SiO$_2$ (amorphous, 4.1 surface OH per nm²), C atom (in C7H8OSi; bonded to 3 H and O) of the adsorbed product of the step O-H* + O-SiPh(OMe)2* → (O)2SiPh(OMe)* + MeOH (earlier: SiPh(OMe)3 binds at O-H and loses OMe as MeOH), at a coverage of 0.69/nm²
functional: r2SCAN ΔSCF on r2SCAN+rVV10 geometries
remark: not checked against measurements; one small patch, and a learned potential made the glass; the surface is metastable, as it has a lower form; the product may have lower forms
shift of the C 1s binding energy relative to C bonded to 3 H and O in gaseous SiPh(OMe)3: 0.19 eV

baddeleyite (zirconium(IV) oxide), substitutional C on the O site paired with substitutional N on the O site ($\mathrm{C_{O}}$–$\mathrm{N_{O}}$), charge +3, on the O site with 3 Zr at 2.05 to 2.16 Å, atom: C with 1 N at 1.18 Å and 2 Zr at 2.45 to 2.49 Å, part of the defect
functional: r2SCAN ΔSCF
remark: such values missed their lab check; less sure, as charge may have moved towards the hole
C 1s binding energy minus that of interstitial carbon in charge state +4: -5.07 eV
final-state contribution to the C 1s core-level shift relative to interstitial C in charge state +4: -0.45 eV

bare cubic TaN(100), distorted, C atom (bonded to 3 H and C; one of 6 alike) of intact adsorbed SiH2(NHtBu)2, coverage 0.65 per nm²
functional: PBEsol ΔSCF on r2SCAN+rVV10 geometries
remark: not checked against measurements; the thin slab distorts; the surface is metastable, as it has a lower form; the slab is probably too thin, so it may be 0.4 eV off; the hole is probably overscreened in this small cell
core-level C 1s binding-energy shift (relative to C bonded to 3 H and C in gaseous SiH2(NHtBu)2, after adding the adsorbate-free surface's work function): -0.60 eV

HfO$_2$(-111) (monoclinic, hydroxylated, 2.3 terminal OH nm⁻² + 2.3 bridging OH nm⁻²), C atom (in C7H12NOZr; bonded to 3 H and N; one of 2 alike) of the adsorbed product of the step O-Zr(C5H5)(NMe2)2* + H2O → O-Zr(C5H5)(NMe2)(OH)* + HNMe2 (earlier: ZrCp(NMe2)3 binds at O-H and loses NMe2 as HNMe2), at a coverage of 0.76/nm²
functional: PBEsol ΔSCF on r2SCAN+rVV10 geometries
remark: not checked against measurements; the product may have lower forms
C 1s core-level shift (CLS) referenced to C with 3 H and one N as bonded neighbors in an isolated ZrCp(NMe2)3 molecule: -0.51 eV

bare W(110) surface, C atom (bonded to 3 C, and to W of the surface) of intact adsorbed benzaldehyde, at a coverage of 0.88/nm²
functional: r2SCAN ΔSCF on r2SCAN+rVV10 geometries
remark: not checked against measurements
core-level C 1s binding-energy shift (relative to C bonded to 3 C in gaseous benzaldehyde, after adding the adsorbate-free surface's work function): -1.33 eV
initial-state part of the C 1s shift (relative to C bonded to 3 C in gaseous benzaldehyde, after adding the adsorbate-free surface's work function): 1.55 eV
final-state (screening) part of the C 1s shift (relative to C bonded to 3 C in gaseous benzaldehyde, after adding the adsorbate-free surface's work function): -2.88 eV

ruthenium (0001) bearing a complete H adlayer in the fcc positions, C atom (in C12H33HfN4, which has no bond to the surface; bonded to 3 H and N; C-N 1.46 Å) of reacted Hf(NEtMe)4 (turned into C12H33HfN4 (with H from the slab, with no bond to the surface)), at a coverage of 0.63/nm²
functional: RPBE ΔSCF on r2SCAN+rVV10 geometries
remark: not checked against measurements; other products may be lower; the hole is probably overscreened in this small cell
core-level C 1s binding-energy shift (relative to C bonded to 3 H and N in gaseous Hf(NEtMe)4, a mean over 4 such atoms, after adding the adsorbate-free surface's work function): 0.04 eV

pristine (010) facet of Pnma NiSi (smallest lattice constant b), C atom (bonded to 2 C and 2 Co) of intact adsorbed dicobalt hexacarbonyl tert-butylacetylene, at a coverage of 0.44/nm²
functional: RPBE ΔSCF on r2SCAN+rVV10 geometries
remark: not checked against measurements; the thin slab distorts; the surface is metastable, as it has a lower form; partly dissociated, with a bond stretched by over 18%; a bond of the surface opens
core-level C 1s binding-energy shift (relative to C bonded to 2 C and 2 Co in gaseous CCTBA, after adding the adsorbate-free surface's work function): -2.18 eV

SiO$_2$ on (11-20)-oriented SiC (4H polytype), C atom (bonded to 4 Si at 1.84 to 1.91 Å; bonded to the added Si; 2.3 Å into the 4H-SiC from the interface) at Si on C's site (charge +4; 2.4 Å into the 4H-SiC from the interface) in a stack
functional: HSE06 ΔSCF
remark: atoms' shifts narrowly missed their lab check; one small model of the interface; includes a wider rearrangement of the stack; atoms move off their sites; not converged with the cell's size
C 1s binding energy shift with respect to the average in the interior of defect-free 4H-SiC: 1.83 eV

(0001)-oriented β-Si$_3$N$_4$ with surface concentrations of 6.0 × 10¹⁴ NH$_2$/cm² and 6.0 × 10¹⁴ NH/cm², C atom (in C8H21N3Ta; bonded to N and 3 C) of the adsorbed product of the step N-Ta(NtBu)(NEt2)2* + NH3 → N-Ta(NtBu)(NH2)(NEt2)* + HNEt2 (earlier: Ta(NtBu)(NEt2)3 binds at N-H and loses NEt2 as HNEt2), at a coverage of 0.67/nm²
functional: HSE06 ΔSCF on r2SCAN+rVV10 geometries
remark: not checked against measurements; the product may have lower forms
core-level C 1s binding-energy shift (relative to C bonded to N and 3 C in gaseous Ta(NtBu)(NEt2)3): -0.65 eV

β-Ga$_2$O$_3$ (010) surface without adsorbates, C atom (bonded to O and Mo, and to O of the surface) of intact adsorbed Mo(CO)6, at a coverage of 0.73/nm²
functional: PBEsol ΔSCF on r2SCAN+rVV10 geometries
remark: not checked against measurements; the surface is metastable, as it has a lower form; less sure, as electrons probably drifted into a level that the hole pulls down
core-level C 1s binding-energy shift relative to C bonded to O and Mo in gaseous hexacarbonylmolybdenum: 0.38 eV

bare Ta(110), C atom (in C10H8Mg; bonded to 2 C and Mg, and to 3 Ta of the surface; one of 2 alike) of reacted MgCp2 (split into C10H8Mg (on Ta) and 2 × H (on Ta)), coverage 0.81 per nm²
functional: RPBE ΔSCF on r2SCAN+rVV10 geometries
remark: not checked against measurements; other products may be lower
core-level C 1s binding-energy shift (relative to C bonded to H, 2 C and Mg in gaseous MgCp2, after adding the adsorbate-free surface's work function): -1.50 eV

hydroxylated α-Al$_2$O$_3$ (0001) facet with bridge-bonded OH at a surface concentration of 15.3/nm², C atom (in C9H24N3Zr; bonded to 3 H and N; one of 3 alike) of the adsorbed product of the step O-H* + Zr(NEtMe)4 → O-Zr(NEtMe)3* + HNEtMe, at a coverage of 0.73/nm²
functional: r2SCAN ΔSCF on r2SCAN+rVV10 geometries
remark: not checked against measurements; the product may have lower forms
ΔE$_B$ C 1s relative to Zr(NEtMe)4 in the gas phase, C with 3 H and N neighbours, averaged over 4 atoms: -1.42 eV
initial-state part of the C 1s shift (relative to C bonded to 3 H and N in gaseous Zr(NEtMe)4, a mean over 4 such atoms): -0.69 eV
final-state (screening) part of the C 1s shift (relative to C bonded to 3 H and N in gaseous Zr(NEtMe)4, a mean over 4 such atoms): -0.73 eV

bare Cu(111), C atom (in CH3N; bonded to 3 H and N) of the adsorbed product of the step NMe2* → NMe* + CH3* (earlier: NMe2 is adsorbed alone), coverage 1.14 per nm²
functional: r2SCAN ΔSCF on r2SCAN+rVV10 geometries
remark: not checked against measurements; the product may have lower forms
core-level C 1s binding-energy shift (relative to C bonded to 3 H and N in gaseous HNMe2, after adding the adsorbate-free surface's work function): -1.62 eV
initial-state part of the C 1s shift (relative to C bonded to 3 H and N in gaseous HNMe2, after adding the adsorbate-free surface's work function): 0.92 eV
final-state (screening) part of the C 1s shift (relative to C bonded to 3 H and N in gaseous HNMe2, after adding the adsorbate-free surface's work function): -2.54 eV

bare Ir(111) surface, C atom (in C2H5Ga; bonded to 3 H and C) of reacted GaEt3 (split into C2H5Ga (on Ir) and 2 × C2H5 (on Ir)), at a coverage of 0.98/nm²
functional: r2SCAN ΔSCF on r2SCAN+rVV10 geometries
remark: not checked against measurements; other products may be lower; a charge-transfer final state, so the main line may lie higher
C 1s CLS (reference: C bonded to 3 H and C in gas-phase Et3Ga, work function φ of the adsorbate-free surface added): -0.30 eV
final-state (screening) part of the C 1s shift (relative to C bonded to 3 H and C in gaseous GaEt3, after adding the adsorbate-free surface's work function): -1.66 eV

bare Pt(111) surface, C atom (in C2H5; bonded to 2 H and C, and to Pt of the surface; one of 2 alike) of reacted AlEt3 (split into C2H5Al (on Pt) and 2 × C2H5 (on Pt)), at a coverage of 0.94/nm²
functional: RPBE ΔSCF on r2SCAN+rVV10 geometries
remark: not checked against measurements; other products may be lower
core-level C 1s binding-energy shift (relative to C bonded to 2 H, C and Al in gaseous AlEt3, after adding the adsorbate-free surface's work function): -0.49 eV

hydroxylated wurtzite ZnO(10-10) (OH_t 3.0 nm⁻², OH_br 3.0 nm⁻², H$_2$O 3.0 nm⁻²), C atom (in C3H9Si; bonded to 3 H and Si; one of 3 alike) of the adsorbed product of the step O-H* + SiMe3(NMe2) → O-SiMe3* + HNMe2, at a coverage of 0.75/nm²
functional: HSE06 ΔSCF on r2SCAN+rVV10 geometries
remark: not checked against measurements; the product may have lower forms
C 1s BE shift referenced to C attached to 3 H and one Si in TMSDMA vapor: -0.98 eV

bare Ge(100) in the p(2×2) buckled-dimer reconstruction, C atom (in C2H6N; bonded to 3 H and N; one of 2 alike) of reacted Sn(NMe2)4 (split into C6H18N3Sn (on Ge) and C2H6N (on Ge)), at a coverage of 0.78/nm²
functional: PBEsol ΔSCF on r2SCAN+rVV10 geometries
remark: not checked against measurements; other products may be lower
shift in C 1s binding energy from that of C bonded to 3 H and N in tetrakis(dimethylamido)tin(IV) vapour: -1.15 eV

bare TiN(100), C atom (bonded to H and 2 C, and to Ti of the surface; one of 2 alike) of intact adsorbed benzaldehyde, coverage 0.86 per nm²
functional: PBEsol ΔSCF on r2SCAN+rVV10 geometries
remark: not checked against measurements
core-level C 1s binding-energy shift (relative to C bonded to H and 2 C in gaseous benzaldehyde, a mean over 2 such atoms, after adding the adsorbate-free surface's work function): -3.70 eV